Computed values

At the PBEsol on r²SCAN geometries level, a recoiling Ga atom in GaP [F-43m] (bonded to 4 P, 144-atom cell at 0 K, kicked about 3° off [-1-1-1], 68° from pointing at a bonded neighbour, on a line that passes 2.1 Å from the P atom 4.0 Å ahead, one trajectory after a recoil of 9.95 eV) (remark: not checked against measurements) shows a stored energy of the relaxed damage of 5.56 eV.